Simulation summary

| formula | space group | system | method | remark | result |
|---|---|---|---|---|---|
| In3 Rh2(0001) surface | P-3m1 | film 16.4 angstroms in thickness | DFT (PBEsol) | - | workfunction 4.33 eV |
| Ir5 Pt1(110) surface | P4/mmm | film 3.8 angstroms in thickness | r²SCAN+SOC | - | workfunction 5.74 eV |
| Mg1 Sc3 Se8 Y3 | R-3m | neutral carbon interstitial, 30-atom cell, μi = μi(pure element) | DFT (PBEsol) | - | formation energy 2.78 eV |
| ordered PbS0.8Te0.2(100) surface | Immm | film 8.5 angstroms in thickness | N12-SX | - | CBM depth below vacuum 3.04 eV |
| Hf1 Mo1 Pd1 Ti1 | P4mm | neutral molybdenum vacancy, supercell of 32 atoms | DFT (LDA) | - | average DOS within approximately ±0.4 eV of the Fermi level 0.789 states/eV per atom |
| Cd2Zn3S4Se | Imm2 | - | HISS | - | calculated minimum direct band gap 2.746 eV |
| Co1 Rh2 W1 | - | (100)-cut slab, approximately 8 Å in thickness, {0001}-oriented in the parent hexagonal frame, molybdenum in place of the outermost cobalt | DFT (LDA) | - | average DOS within approximately ±0.2 eV of the Fermi level 1.073 states/eV per atom; maximum local spin moment 0.001 μ_B |
| Ca3 Mn1 N3 | Cmcm | oxygen substituting for nitrogen (5-fold site), 1/12 substitution | hybrid DFT (HSE06) | - | calculated widest band gap in the vicinity of the Fermi level 1.195 eV; calculated energy gap between occupied and unoccupied states 1.195 eV; total spin magnetic moment of the cell 1 μ_B; maximum local spin moment 2.676 μ_B |
| Al2 Ga1 Mg2(100) surface | P2/m | film 13.0 angstroms in thickness | PET-MAD-S 1.6 (machine-learned potential) | doubtful | surface energy γ 0.81 J m⁻² |
| B1 Ga3 In1 P5 | R3m | - | PET-MAD-S 1.6+D3(BJ) (machine-learned potential) | - | atomic volume 19.2 Å³/atom |
| BaPdGe2 | R-3m | neutral Pd vacancy, 52-atom cell | DFT (r2SCAN) | - | mean outward relaxation of the nearest neighbours around the defect -0.139 Å; largest displacement of a host atom 0.140 Å |
| Mo1 S8 Ta2 V1 | Pmm2 | - | DFT (LDA) | - | average DOS within approximately ±0.4 eV of the Fermi level 0.560 states/eV per atom; spin polarisation in the vicinity of the Fermi level -3.02 %; maximum local spin moment 0.725 μ_B |